Calculated properties

Task: estimate the G0W0@ωB97X-D3(BJ)//ωB97X-D3(BJ) result for gaseous TeCl(OEt) (name: chloro(ethoxo)tellurium) (remark: not checked against measurements).
Answer: binding energy of occupied level 8 (counted from the highest, with levels of like energy grouped) 16.0 eV, binding energy of occupied level 9 (counted from the highest, with levels of like energy grouped) 16.5 eV, binding energy of occupied level 10 (counted from the highest, with levels of like energy grouped) 19.8 eV, binding energy of occupied level 11 (counted from the highest, with levels of like energy grouped) 20.7 eV, binding energy of occupied level 12 (counted from the highest, with levels of like energy grouped) 24.4 eV and binding energy of occupied level 13 (counted from the highest, with levels of like energy grouped) 25.2 eV

Task: estimate the G0W0@ωB97X-D3(BJ)//ωB97X-D3(BJ) result for gaseous GeBr3I (name: tribromoiodogermane) (remark: not checked against measurements).
Answer: binding energy of occupied level 8 (counted from the highest, with levels of like energy grouped) 22.0 eV, binding energy of occupied level 9 (counted from the highest, with levels of like energy grouped) 24.5 eV and binding energy of occupied level 10 (counted from the highest, with levels of like energy grouped) 25.4 eV